Calculated properties

InGaZnO4 (amorphous, low density, 4.75 g/cm³), O atom (bonded to 1 Ga and 2 Zn at 1.77 to 1.90 Å), defect-free, melt-quenched sample 3 / r2SCAN meta-GGA (remark: such values missed their lab check; a learned potential made the glass) / quadrupole coupling C_Q of ¹⁷O: 4.75 MHz / field-gradient asymmetry η: 0.55